DFT results

Q: What does RPBE//rev-vdW-DF2 give for MoO2Br2* → MoOBr2* + O* on Mo(110) already carrying 7.1 × 10¹⁴ NH/cm² (1.12 nm² of surface per periodic cell) (remark: the layer has a lower arrangement that the search missed; the layer rearranges into a higher form than its reference, and a lower one may exist; the search may have missed a lower arrangement of the layer)?
A: The energy of the transition state relative to the gas-phase reactant is -2.03 eV and the energy of the transition state less that on the clean surface, both relative to the gas is 0.95 eV.

Q: What does r2SCAN+rVV10//rev-vdW-DF2 give for the reaction RuO4* → RuO3* + O* on Ru(0001) precovered with 11.8 H per nm² (1.02 nm² cell) (remark: the same calculation in rev-vdW-DF2 missed its lab check on clean surfaces' barriers)?
A: The energy of the transition state relative to the gas-phase reactant is -3.84 eV.

Q: What does RPBE//rev-vdW-DF2 give for CH3CH(CH3)OH* → CH3CH(CH3)O* + H* on Rh(111) already carrying 9.9 × 10¹⁴ CO/cm² (1.01 nm² of surface per periodic cell)?
A: The energy of the transition state relative to the gas-phase reactant is 2.51 eV and the energy of the transition state less that on the clean surface, both relative to the gas is 1.49 eV.